Calculated properties

CuAu-ordered Ga₂AsP (P-4m2, no. 115)
functional: r2SCAN
electron-phonon contribution to the band gap temperature coefficient at room temperature (fixed lattice): -0.36 meV/K
electron-phonon zero-point renormalization of the band gap (fixed lattice): -58 meV
explicit electron-phonon contribution to the E_g shift at room temperature (zero-point plus thermal): -133 meV

hexagonal CdSe
functional: r2SCAN
electron-phonon contribution to the band gap temperature coefficient at room temperature (fixed lattice): -0.36 meV/K
electron-phonon zero-point renormalization of the band gap (fixed lattice): -50 meV
explicit electron-phonon contribution to the E_g shift at room temperature (zero-point plus thermal): -138 meV

wurtzite-derived Zn₃MoN₄
functional: r2SCAN
dE_g/dT at room temperature: -0.41 meV/K
zero-point renormalization of the band gap: -247 meV
band gap renormalization at room temperature: -318 meV
change in band gap from 0 to 300 K: -71 meV
mean optical dielectric constant: 7.00

wurtzite SiC
functional: r2SCAN
electron-phonon contribution to the band gap temperature coefficient at room temperature (fixed lattice): -0.20 meV/K
electron-phonon zero-point renormalization of the band gap (fixed lattice): -196 meV
explicit electron-phonon contribution to the E_g shift at room temperature (zero-point plus thermal): -223 meV

zinc-blende ZnS (F-43m)
functional: r2SCAN
dE_g/dT at room temperature: -0.54 meV/K
zero-point renormalization of the band gap: -128 meV
band gap renormalization at room temperature: -232 meV
change in band gap from 0 to 300 K: -104 meV
mean optical dielectric constant: 5.40
observed: electronic permittivity 5.2 (sphalerite)

cubic MgCd₇Te₈ (F-43m, no. 216)
functional: r2SCAN
thermal-expansion term (dE_g/dT)_TE at room temperature: -0.05 meV/K
implicit (lattice dilation) part of the zero-point bandgap correction: -10 meV
band gap shift at room temperature due to zero-point and thermal lattice expansion: -17 meV

HfTiO4 (P-1)
functional: r2SCAN
electron-phonon contribution to the band gap temperature coefficient at room temperature (fixed lattice): -0.57 meV/K
electron-phonon zero-point renormalization of the band gap (fixed lattice): -631 meV
explicit electron-phonon contribution to the E_g shift at room temperature (zero-point plus thermal): -721 meV

rock-salt BaO (Fm-3m, no. 225)
functional: r2SCAN
thermal-expansion term (dE_g/dT)_TE at room temperature: 0.17 meV/K
implicit (lattice dilation) part of the zero-point bandgap correction: 18 meV
band gap shift at room temperature due to zero-point and thermal lattice expansion: 59 meV

molybdenite (MoS₂) (P6₃/mmc, no. 194)
functional: r2SCAN
electron-phonon contribution to the band gap temperature coefficient at room temperature (fixed lattice): -0.18 meV/K
electron-phonon zero-point renormalization of the band gap (fixed lattice): -37 meV
explicit electron-phonon contribution to the E_g shift at room temperature (zero-point plus thermal): -70 meV

Ag2CdZn3Ga2S8 (P1)
functional: r2SCAN
dE_g/dT at room temperature: -0.42 meV/K
zero-point renormalization of the band gap: -118 meV
band gap renormalization at room temperature: -195 meV
change in band gap from 0 to 300 K: -77 meV
mean optical dielectric constant: 5.70

monoclinic Mg₃Nb₂O₈ (C2/m, no. 12)
functional: r2SCAN
electron-phonon contribution to the band gap temperature coefficient at room temperature (fixed lattice): -0.82 meV/K
electron-phonon zero-point renormalization of the band gap (fixed lattice): -786 meV
explicit electron-phonon contribution to the E_g shift at room temperature (zero-point plus thermal): -907 meV

marcasite-type RuTe₂ (Pnnm, no. 58)
functional: r2SCAN
thermal-expansion term (dE_g/dT)_TE at room temperature: -0.14 meV/K
implicit (lattice dilation) part of the zero-point bandgap correction: -14 meV
band gap shift at room temperature due to zero-point and thermal lattice expansion: -46 meV

ZnSiAsP (I212121)
functional: r2SCAN
dE_g/dT at room temperature: -0.27 meV/K
zero-point renormalization of the band gap: -57 meV
band gap renormalization at room temperature: -110 meV
change in band gap from 0 to 300 K: -53 meV
mean optical dielectric constant: 10.20

2H-WTe₂
functional: r2SCAN
electron-phonon contribution to the band gap temperature coefficient at room temperature (fixed lattice): -0.32 meV/K
electron-phonon zero-point renormalization of the band gap (fixed lattice): -27 meV
explicit electron-phonon contribution to the E_g shift at room temperature (zero-point plus thermal): -101 meV

tetragonal RbBC₄N₄ (I4₁/a, no. 88)
functional: r2SCAN
remark: The slope is steeper than 3 meV/K, far beyond any that we have tested, so it's doubtful
electron-phonon contribution to the band gap temperature coefficient at room temperature (fixed lattice): -3.18 meV/K
electron-phonon zero-point renormalization of the band gap (fixed lattice): -912 meV
explicit electron-phonon contribution to the E_g shift at room temperature (zero-point plus thermal): -1614 meV

olivine-type Ca₂SiS₄
functional: r2SCAN
dE_g/dT at room temperature: -0.72 meV/K
zero-point renormalization of the band gap: -259 meV
band gap renormalization at room temperature: -390 meV
change in band gap from 0 to 300 K: -131 meV
mean optical dielectric constant: 4.10